DFT results

compound & space group & system & theory & n(1550 nm, HSE06) & birefringence at 1550 nm from the HSE06 band structure \\
\hline
Ba$_2$Sr$_2$AsPH$_2$ & P2$_1$ & wavelength: 1550 & HSE06 hybrid DFT & 2.51 & 0.073 \\